Calculated properties

Within HSE06, lanthanum monoxide (space group Fddd) is found to have a theoretical band gap of 0.00 eV. Experimentally, LaO (NaCl type, Fm-3m) has a band gap of 0 eV (metallic, no gap).
rock-salt strontium monoxide (space group Fm-3m) (+2.25% uniaxial strain along [001]) was studied in Hartree-Fock, where its theoretical band gap equals 12.77 eV. Experimentally, unstrained SrO (Fm-3m) has a band gap of 5.77 eV.
Lu2Ge2O7 (space group C2/m) (on the lattice of Lu2Si2O7) was studied in HISS, where its theoretical band gap equals 7.04 eV.
CaMg3H4As4 (space group P2) was studied in r²SCANh, where its theoretical band gap equals 1.94 eV.